- scandium orthoarsenate (ScAsO$_4$) (space group I-4): PBEsol0 calculated electronic band gap 7.30 eV
- bismuth(III) telluride (Bi$_2$Te$_3$), ultrathin sheet: WC calculated electronic band gap 1.01 eV
- wurtzite beryllia: GW (G₀W₀@PBE) calculated electronic band gap 10.15 eV [measured: band gap = 10.6 eV]
- ordered SnS$_{0.25}$Se$_{0.375}$Te$_{0.375}$ (space group Pmm2): PBE (remark: doubtful: the gap is so narrow that the bands may be crossed or inverted) calculated electronic band gap 0.05 eV
- wurtzite gallium(III) arsenide (space group P6$_3$mc), (10-10)-plane biaxial strain: +1%: PBE calculated electronic band gap 0.00 eV [measured: unstrained GaAs (cubic, F-43m): band gap = 1.4 eV (298 K)]
- ZrSn2PtSe8 (space group C2/m): r2SCAN calculated electronic band gap 0.42 eV
- TiZr$_2$O$_6$ (space group I4/mmm), cell parameters taken from HfZr$_2$O$_6$: PBEsol calculated electronic band gap 1.38 eV
- CSi$_7$ (space group Pmm2), 2 GPa: PBEsol calculated electronic band gap 0.00 eV
- Ga3Sb2N (space group Cc): r2SCAN calculated electronic band gap 0.00 eV
- ordered Hf$_{0.75}$Zr$_{0.25}$S$_{1.75}$Se$_{0.25}$ (space group Cm), under uniaxial strain of -2.4% in the [010] direction: PBE+D3(BJ) calculated electronic band gap 0.34 eV
- PbFe2TiO6 (space group R3): TPSS calculated electronic band gap 0.88 eV
- CoNi$_3$Si$_8$ (space group Pm-3m), +6.75% [001]/[110] shear strain: LDA calculated electronic band gap 0.00 eV
- zinc-blende SrO (space group F-43m): PBE+D3 calculated electronic band gap 2.53 eV [measured: SrO (phase not stated): band gap = 5.7 eV (indirect, approximate)]
- Ga$_6$SeS$_5$ (space group Cm), (100)-plane biaxial strain: +2%: PBE+D3(BJ) calculated electronic band gap 1.14 eV
- cubic sodium tantalum oxide, under uniaxial strain of -3% in the [001] direction: HSE06 calculated electronic band gap 3.61 eV [measured: NaTaO3 (perovskite): band gap = 4.0 eV (undoped photocatalyst)]
- Ge2STe (space group Cm), +2% biaxial strain in the (001) plane, other dimensions held: PBE0 calculated electronic band gap 1.30 eV